the surface reaction CH3CH(CH2)OH_ads → CH3C(CH2)OH_ads + H_ads on single-crystal Pt(111) was studied in harmonic transition-state theory on r2SCAN+rVV10//rev-vdW-DF2 (remark: the same calculation in rev-vdW-DF2 missed its lab check on barriers), where its log10 k_f(200 °C) in s⁻¹ equals 11.1, its log10 k_f(300 °C) in s⁻¹ equals 11.5, its log10 k_f(400 °C) in s⁻¹ equals 11.8 and its log10(k_rev/s⁻¹) at 300 °C, per site at unit coverages equals 6.0.
the reaction Zr(N(CH3)2)3* → Zr(N(CH3)2)2* + N(CH3)2* on Al-terminated D023-ZrAl3(110) was studied in harmonic transition-state theory on r2SCAN+rVV10//rev-vdW-DF2 (remark: the same calculation in rev-vdW-DF2 missed its lab check on barriers), where its log10 k_f(200 °C) in s⁻¹ equals 1.1, its log10 k_f(300 °C) in s⁻¹ equals 3.1, its log10 k_f(400 °C) in s⁻¹ equals 4.5 and its log10(k_rev/s⁻¹) at 300 °C, per site at unit coverages equals -1.7.
the reaction Ru(Me-amd)2(CO)2* → Ru(CH3NC(CH3)NCH2)(Me-amd)(CO)2* + H* on Ru(0001) precovered with 3.8 NH per nm² (1.59 nm² cell, Me-amd: N,N'-dimethylacetamidinate) was studied in harmonic transition-state theory on rev-vdW-DF2 (remark: this method missed its lab check on clean surfaces' barriers; may be too fast, as any rise to the separated fragments isn't counted), where its log10 k_f(200 °C) in s⁻¹ equals 8.9, its log10 k_f(300 °C) in s⁻¹ equals 9.6, its log10 k_f(400 °C) in s⁻¹ equals 10.1 and its log10 of the probability of reaction per impinging gas molecule at 300 °C, provided the layer does not block it equals 0.0.
Within harmonic transition-state theory on r2SCAN+rVV10//rev-vdW-DF2, the H-elimination step cyclo[C(O)CCH2CHCHCCHCH]* → cyclo[C(O)CCHCHCHCCHCH]* + H* on an Rh(100) slab (remark: the same calculation in rev-vdW-DF2 missed its lab check on barriers) is found to have a log10 k_f(200 °C) in s⁻¹ of 6.4, a log10 k_f(300 °C) in s⁻¹ of 7.6, a log10 k_f(400 °C) in s⁻¹ of 8.5 and a log10(k_rev/s⁻¹) at 300 °C, per site at unit coverages of 4.9.
Within harmonic transition-state theory on rev-vdW-DF2, the reaction Al(dmap)Cl2* → AlCl2* + dmap* on Al/Cu-terminated η2-CuAl(001) (axes b < c < a) (dmap: 1-dimethylamino-2-propoxide) (remark: this method missed its lab check on barriers; the surface itself rearranges; DFT didn't follow the whole path) is found to have a log10 k_f(200 °C) in s⁻¹ of 3.1, a log10 k_f(300 °C) in s⁻¹ of 4.9, a log10 k_f(400 °C) in s⁻¹ of 6.1, a log10(k_rev/s⁻¹) at 300 °C, per site at unit coverages of 7.4 and a log10 of the reaction probability per incident gas molecule at 300 °C of 0.0.
the *Ta(CH3O)(NH2) + *H → *Ta(NH2) + *CH3OH step over N-terminated ε-phase TaN(10-11) was studied in harmonic transition-state theory on r2SCAN+rVV10//rev-vdW-DF2 (remark: the same calculation in rev-vdW-DF2 missed its lab check on barriers; the saddle is only one stage's, and another may be higher; DFT didn't follow the whole path), where its lg(k_f/s⁻¹) at 200 °C, site-normalised, unit coverages equals -21.4, its lg(k_f/s⁻¹) at 300 °C, site-normalised, unit coverages equals -15.3, its lg(k_f/s⁻¹) at 400 °C, site-normalised, unit coverages equals -11.1 and its log10(k_rev/s⁻¹) at 300 °C, per site at unit coverages equals 4.0.
the surface reaction CH3OH_ads → CH2OH_ads + H_ads on Ir(111) with 7.8 × 10¹⁴ cm⁻² of preadsorbed CO (A = 1.03 nm²) was studied in harmonic transition-state theory on rev-vdW-DF2 (remark: this method missed its lab check on clean surfaces' barriers; the layer rearranges into a higher form than its reference, and a lower one may exist), where its log10 k_f(200 °C) in s⁻¹ equals 3.3, its log10 k_f(300 °C) in s⁻¹ equals 5.0, its log10 k_f(400 °C) in s⁻¹ equals 6.1, its log10(k_rev/s⁻¹) at 300 °C, per site at unit coverages equals 5.1 and its log10 of the probability of reaction per impinging gas molecule at 300 °C, provided the layer does not block it equals -8.8.
Within harmonic transition-state theory on optB88-vdW//rev-vdW-DF2, the surface reaction BH2Cl_ads → BHCl_ads + H_ads on single-crystal Mo(111) (remark: the same calculation in rev-vdW-DF2 missed its lab check on barriers; the barrier may be far too high, as the path may not begin at the reactant's lowest pose; a reactant or product has no intact minimum) is found to have a log10 k_f(200 °C) in s⁻¹ of 8.1, a log10 k_f(300 °C) in s⁻¹ of 9.0 and a log10 k_f(400 °C) in s⁻¹ of 9.6.
the dissociation of adsorbed CH3CO into adsorbed CH2CO and H on the Al/Ru-terminated RuAl(110) surface was studied in harmonic transition-state theory on r2SCAN+rVV10//rev-vdW-DF2 (remark: the same calculation in rev-vdW-DF2 missed its lab check on barriers; the slab's lower magnetic state isn't used), where its log10 k_f(200 °C) in s⁻¹ equals 8.8, its log10 k_f(300 °C) in s⁻¹ equals 9.5, its log10 k_f(400 °C) in s⁻¹ equals 10.0 and its log10(k_rev/s⁻¹) at 300 °C, per site at unit coverages equals 8.3.
Within harmonic transition-state theory on RPBE//rev-vdW-DF2, the reaction Ti(CH3)2Cp2* → Ti(CH3)Cp2* + CH3* on N/Ti-terminated TiN(100) (remark: the barrier may be too low, as DFT didn't follow the whole path; the reactant is unbound in this method, so this means little) is found to have a log10 k_f(200 °C) in s⁻¹ of 7.2, a log10 k_f(300 °C) in s⁻¹ of 8.3 and a log10 k_f(400 °C) in s⁻¹ of 9.1.
AlH(CH3)2Cl(ads) → Al(CH3)2Cl(ads) + H(ads) on Al/Cu-terminated θ-CuAl2(101) was studied in harmonic transition-state theory on rev-vdW-DF2 (remark: this method missed its lab check on barriers; a bond is so stretched that an adsorbate may be little more than its pieces; no saddle was found on the path), where its log10 k_f(200 °C) in s⁻¹ equals 10.3, its log10 k_f(300 °C) in s⁻¹ equals 10.9 and its log10 k_f(400 °C) in s⁻¹ equals 11.3.
the elementary step H2* → 2 H* on the Si-terminated (111) surface of NiSi2 bearing 15.6 preadsorbed Si per nm² (A = 1.15 nm²) was studied in harmonic transition-state theory on r2SCAN+rVV10//rev-vdW-DF2 (remark: the same calculation in rev-vdW-DF2 missed its lab check on clean surfaces' barriers), where its log10 k_f(200 °C) in s⁻¹ equals -0.3, its log10 k_f(300 °C) in s⁻¹ equals 1.2, its log10 k_f(400 °C) in s⁻¹ equals 2.4, its log10(k_rev/s⁻¹) at 300 °C, per site at unit coverages equals 2.3 and its log10 of the reaction probability per incident gas molecule at 300 °C equals -9.8.
Within harmonic transition-state theory on RPBE//rev-vdW-DF2, the reaction ScCp2Cl* → Sc(cyclo[CCHCHCHCH])CpCl* + H* on Al/Sc-terminated Al3Sc(111) precovered with 2.5 (Cp) per nm² (A = 2.03 nm²) (remark: an adsorbed state may be short-lived; the surface itself rearranges; may be too fast, as any rise to the separated fragments isn't counted) is found to have a log10 k_f(200 °C) in s⁻¹ of -9.5, a log10 k_f(300 °C) in s⁻¹ of -5.8 and a log10 k_f(400 °C) in s⁻¹ of -3.2.
transfer of a N(CH3)2 ligand from adsorbed Al(N(CH3)2)2(Cp) to the Al-terminated Ni2Al3(10-11) surface, leaving Al(N(CH3)2)(Cp)* was studied in harmonic transition-state theory on RPBE//rev-vdW-DF2 (remark: an adsorbate's ring lies on the surface, and has nearly left its metal), where its log10 k_f(200 °C) in s⁻¹ equals 5.1, its log10 k_f(300 °C) in s⁻¹ equals 6.7 and its log10 k_f(400 °C) in s⁻¹ equals 7.8.
Within harmonic transition-state theory on optB88-vdW//rev-vdW-DF2, the reaction SiCl4* → SiCl3* + Cl* on Si-terminated CoSi2(111) precovered with 2.7 Me-amd per nm² (1.49 nm² cell, Me-amd: N,N'-dimethylacetamidinate) (remark: the same calculation in rev-vdW-DF2 missed its lab check on clean surfaces' barriers; the layer has a lower arrangement that the search missed; the barrier may be too low, as DFT didn't follow the whole path; may be too fast, as any rise to the separated fragments isn't counted) is found to have a log10 k_f(200 °C) in s⁻¹ of 5.8, a log10 k_f(300 °C) in s⁻¹ of 7.2, a log10 k_f(400 °C) in s⁻¹ of 8.2 and a log10 of the probability of reaction per impinging gas molecule at 300 °C, provided the layer does not block it of -0.1.
the reaction Al(C2H5)3* → Al(C2H5)2* + C2H5* on Al-terminated γ-TiAl(110) precovered with 8.8 CH3 per nm² (A = 1.37 nm²) was studied in harmonic transition-state theory on rev-vdW-DF2 (remark: this method missed its lab check on clean surfaces' barriers; the surface itself rearranges; the layer has a lower arrangement that the search missed; the search may have missed a lower arrangement of the layer; may include a further rebuilding of the surface; the layer is metastable; may be too fast, as any rise to the separated fragments isn't counted), where its log10 k_f(200 °C) in s⁻¹ equals -5.4, its log10 k_f(300 °C) in s⁻¹ equals -2.7 and its log10 k_f(400 °C) in s⁻¹ equals -0.8.